We ran DFT-LDA on nitrogen substituting for carbon (NC) (next to 6 Mo) in TaNbMo₂C₂ (space group P3m1) (with 25% nitrogen) and found that its a is 3.068 Å, its unit-cell parameter c is 18.82 Å, its mean dopant–neighbour distance over the 6 closest atoms is 2.084 Å and its relative change in volume per atom is -0.163 %.

We ran r²SCAN on vanadium substituting for molybdenum (site 2 of 3) in TaMoN₂ (space group P3) (site fraction 1/9) and found that its a is 5.160 Å, its unit-cell parameter c is 5.734 Å, its mean dopant–neighbour distance over the 6 closest atoms is 2.105 Å and its relative change in volume per atom is -0.820 %.

When MnFeNi (space group I4mm) is calculated with GGA-PBEsol (remark: doubtful), the a is 2.433 Å, the unit-cell parameter c is 10.60 Å, the calculated density is 8.974 g/cm^3, the mean distance to the closest neighbouring atom is 2.433 Å and the minimum interatomic distance is 2.433 Å.

We ran GGA-PBEsol on LuH3O3 (space group P63) and found that its a is 6.147 Å and its unit-cell parameter c is 3.420 Å.